First-principles data

formula & case & functional & remark & result \\
\hline
Pm-3m ScAl3(111) on I41/amd BaCu2O2(100) & - & r²SCAN+rVV10 & this method failed a lab check: work of separation & work of separation W$_{sep}$ 1.53 J m⁻² \\
P in place of Ge at the interface of NiGe(001) on Ge(001) & 1.03×10¹⁴ per cm² & HSE06 & the Fermi level reaches a band edge; a coarse k-mesh; an idealized interface; the same calculation in r2SCAN failed its lab check & ΔΦ$_{Bn}$ (doped − undoped) -0.03 eV \\
P-4m2 Ga2AsP(112) [zincblende (110)] on P-4m2 Si3Ge(112) [diamond structure (110)] & - & r²SCAN+rVV10 with HSE06 band edges & not checked against measurements & E$_v$(Ga$_2$AsP) - E$_v$(Si$_3$Ge) -0.29 eV; E$_c$(Ga$_2$AsP) - E$_c$(Si$_3$Ge) 0.64 eV \\
BePd/3C-SiC(110) & - & r²SCAN with HSE06 band edges & this method failed its lab check & Schottky barrier to the conduction band 0.69 eV; Schottky barrier to the valence band 1.54 eV \\
Pt$_2$Si(001)/Si(001) interface with Ga substituted for Si & 2D concentration of 1.69×10¹⁴ atoms per cm² & r²SCAN & another sort of site lies lower; the contact is strongly strained; an idealized interface; this method failed its lab check & substitutional impurity energy on the platinum site in the bulk region of Pt$_2$Si, referenced to the principal interface site 0.45 eV; substitutional impurity energy on the silicon site in the bulk region of Pt$_2$Si, referenced to the principal interface site 0.56 eV \\
film of rhombohedral AlF$_3$(01-12) on cubic NbN(100) & - & r²SCAN+rVV10 & an idealized interface; this method failed its lab check & inverse areal capacitance of the interface with ions free to relax -3.8 m²/F; added EOT (electronic + ionic response) -1.3 Å \\
PbTi$_{0.5}$Sn$_{0.5}$O$_3$/PbTiO$_3$ heterojunction, (001) orientation, at the in-plane lattice constant of SrTiO$_3$ & - & a dielectric-dependent hybrid + spin-orbit coupling & - & E$_v$(PbTi0.5Sn0.5O3) - E$_v$(PbTiO3) -0.217 eV; computed energy gap of PbTi0.5Sn0.5O3 3.077 eV; computed energy gap of PbTiO$_3$ 2.410 eV \\
cubic GaP(100)/tetragonal ZnGeAs$_2$(100) heterointerface, fit 3 & - & r²SCAN+rVV10 with HSE06 band edges & not checked against measurements & E$_v$(GaP) - E$_v$(ZnGeAs$_2$) -0.61 eV; E$_c$(GaP) - E$_c$(ZnGeAs$_2$) 0.58 eV \\
film of α-Ti$_3$SiC$_2$(0001) on rhombohedral KNdS$_2$(0001) & - & r²SCAN+rVV10 & - & shortest interatomic distance across the interface 3.48 Å; potential step due to the interface dipole 2.52 eV \\
chalcopyrite CuAlTe$_2$(110)/zinc-blende ZnTe(110) heterointerface & - & r²SCAN+rVV10 with dielectric-dependent hybrid r²SCAN band edges & - & E$_v$(CuAlTe$_2$) - E$_v$(ZnTe) 0.32 eV \\
cubic AlAs(110)/sulvanite-type Cu$_3$VSe$_4$(110) heterointerface & - & r²SCAN+rVV10 with HSE06 band edges & - & E$_v$(AlAs) - E$_v$(Cu$_3$VSe$_4$) -0.10 eV; E$_c$(AlAs) - E$_c$(Cu$_3$VSe$_4$) 0.18 eV \\
film of orthorhombic CoGe$_2$(201) on orthorhombic Na$_2$PtO$_2$(001) & - & r²SCAN+rVV10 & - & shortest interatomic distance across the interface 1.95 Å; potential step due to the interface dipole 2.05 eV \\
cubic TmAu(110)/perovskite LaLuO$_3$(001) Schottky contact & - & r²SCAN+rVV10 with HSE06 band edges & this method failed a lab check: a barrier's change between two metals on one substrate; 4f levels left out & Schottky barrier to the conduction band 2.41 eV; Schottky barrier to the valence band 4.15 eV \\
TiO$_2$(100) (P4$_2$/mnm)/cubic AlAs(100) heterointerface & - & r²SCAN+rVV10 with HSE06 band edges & - & E$_v$(TiO$_2$) - E$_v$(AlAs) -2.75 eV; E$_c$(TiO$_2$) - E$_c$(AlAs) -1.36 eV \\
film of tetragonal Mn$_2$Au(001) on rhombohedral SrNiF$_6$(11-20) & - & r²SCAN+rVV10 & this method failed a lab check: work of separation & work of separation W$_{sep}$ 3.78 J m⁻² \\
film of rutile RuO$_2$(100) on cubic ZnS(110) & - & r²SCAN+rVV10 & - & shortest interatomic distance across the interface 1.97 Å; potential step due to the interface dipole 0.18 eV \\
Si0.625Ge0.375/Si0.9375Sn0.0625 on Ge(001) & - & HSE06 + spin-orbit coupling & - & E$_c$(Si$_{0.9375}$Sn$_{0.0625}$) - E$_c$(Si$_{0.625}$Ge$_{0.375}$) -0.173 eV; E$_v$(Si$_{0.625}$Ge$_{0.375}$) - E$_v$(Si$_{0.9375}$Sn$_{0.0625}$) 0.116 eV; computed energy gap of Si$_{0.625}$Ge$_{0.375}$ 0.602 eV; computed energy gap of Si$_{0.9375}$Sn$_{0.0625}$ 0.545 eV \\
Pt(001) on top of olivine-type Mg$_2$SiO$_4$(100) & - & r²SCAN+rVV10 & - & interface spacing 2.08 Å \\
interface between crystalline NbVN$_2$ and amorphous ZrO$_2$, with 2 O/nm² at the interface & - & r²SCAN & a learned potential made the glass & metal work function after separation from the dielectric 4.659 eV; unrelaxed W$_{sep}$ 3.547 J m⁻² \\
SrTi$_{0.75}$Zr$_{0.25}$O$_3$/KTaO$_3$ heterojunction, (001) orientation, at the in-plane lattice constant of KTaO$_3$ & - & a dielectric-dependent hybrid + spin-orbit coupling & - & E$_v$(SrTi0.75Zr0.25O3) - E$_v$(KTaO3) 0.117 eV; computed energy gap of SrTi0.75Zr0.25O3 3.671 eV; computed energy gap of KTaO$_3$ 3.775 eV \\
bcc Mo(110)/rhombohedral LiRhO$_2$(0001) Schottky contact & - & r²SCAN+rVV10 with HSE06 band edges & this method failed a lab check: a barrier's change between two metals on one substrate & Schottky barrier to the conduction band 1.62 eV; Schottky barrier to the valence band 1.76 eV \\
AgZn/GaN(0001) & - & r²SCAN & - & areal energy density of the interface 1.26 J m⁻² \\
interface between crystalline NiPt and amorphous ZrO$_2$, with 4.5 O/nm² at the interface & - & r²SCAN & a learned potential made the glass; this method failed its lab check & WF_eff 5.240 eV \\
film of orthorhombic Mo$_2$C(101) on rhombohedral Sb$_2$Te$_2$Se(0001) & - & r²SCAN+rVV10 & this method failed a lab check: work of separation & work of separation W$_{sep}$ 2.16 J m⁻² \\
film of antifluorite Ir$_2$P(111) on orthorhombic Pt$_3$Ge$_2$(100) & - & r²SCAN+rVV10 & - & work of separation W$_{sep}$ 3.37 J m⁻²; shortest interatomic distance across the interface 2.58 Å; contact potential difference Φ(Ir$_2$P) − Φ(Pt$_3$Ge$_2$) -0.07 eV \\
Nb/AlP(001) & - & r²SCAN with HSE06 band edges & this method failed a lab check: a barrier's change between two contacts on one III–V crystal; this method failed a lab check: a barrier's change between two nitrides or other such compounds on Si or Ge & Schottky barrier to the conduction band 0.43 eV; Schottky barrier to the valence band 1.83 eV \\
ZnTe/ZnS0.125Te0.875 on ZnTe(001) & - & HSE06 + spin-orbit coupling & - & E$_c$(ZnS$_{0.125}$Te$_{0.875}$) - E$_c$(ZnTe) -0.180 eV; E$_v$(ZnTe) - E$_v$(ZnS$_{0.125}$Te$_{0.875}$) 0.025 eV; computed energy gap of ZnTe 1.989 eV; computed energy gap of ZnS$_{0.125}$Te$_{0.875}$ 1.834 eV \\
Ta$_2$Co/ZnO(000-1) & - & r²SCAN & - & areal energy density of the interface -1.83 J m⁻² \\
Cd(0001) on AlN(10−10) (wurtzite structure) & - & r²SCAN+rVV10 & - & interface spacing 2.51 Å \\
MnCu2Al on AlSb(001) & - & r²SCAN & - & areal energy density of the interface 1.43 J m⁻² \\
L12 NbIr$_3$(110)/cubic BP(110) Schottky contact & - & r²SCAN+rVV10 with HSE06 band edges & this method failed a lab check: a barrier's change between two metals on one substrate & Schottky barrier to the conduction band 1.28 eV; Schottky barrier to the valence band 0.68 eV \\
orthorhombic Ca$_2$Si(001)/cubic K$_2$Pt(111) heterointerface & - & r²SCAN+rVV10 with HSE06 band edges & - & E$_v$(Ca$_2$Si) - E$_v$(K$_2$Pt) 1.63 eV; E$_c$(Ca$_2$Si) - E$_c$(K$_2$Pt) 0.48 eV \\